DFT results

We ran TM on a neutral Ac-on-Sc antisite (Ac_Sc) in orthorhombic AcScO3 (Imma) (30-atom cell, chemical potentials of the pure elements) (remark: doubtful: it includes the strain energy of another functional's geometry) and found that its defect formation energy is 4.47 eV. We ran DFT-PBEsol on monoclinic ordered Mg0.25Cd0.75S0.25Se0.75 (Cm) and found that its hole mass (harmonic mean over directions) is 0.287 m_e, its shear modulus (Hill average) is 15.20 GPa, its Young's modulus (Hill average) is 41.59 GPa, its Poisson's ratio (Hill average) is 0.368 and its longitudinal speed of sound in a polycrystal is 3.856 km/s. We ran DFT-PBEsol on a tetragonal Ni8Al(001) slab (I4/mmm) (t_film = 7.0 Å) and found that its mean distance to the nearest neighbour is 2.410 Å, its distance between the film's outermost nuclei is 5.328 Å and its shortest distance between two atoms is 2.398 Å. We ran DFT (r2SCAN) on S substituting for N in Ti4InGeN2 (P-6m2) (1 in 8) and found that its density of states within about 0.4 eV of the Fermi level is 0.583 states/eV per atom. We ran hybrid DFT (HSE06) on C at the O position (C_O) (site 1 of 2) in rhombohedral Zr4O (R-3) (1-in-6 replacement) and found that its density of states within about 0.4 eV of the Fermi level is 0.428 states/eV per atom. We ran PET-OMat-S (machine-learned potential) on tetragonal GdPt2Ge2 (P4/nmm) and found that its elastic constant C44 is 44.94 GPa, its Poisson's ratio (Hill average) is 0.413, its longitudinal speed of sound in a polycrystal is 3.570 km/s, its transverse speed of sound in a polycrystal is 1.375 km/s and its elastic Debye temperature is 174.0 K. When a monoclinic Bi3AsSe3(010) slab (P2_1/m) (t_film = 10.5 Å) is calculated with optB86b-vdW, the ionization energy is 4.90 eV. We ran DFT-PBEsol on orthorhombic TaNb2HfO8 (Pmmm) and found that its volume is 11.9 Å³/atom.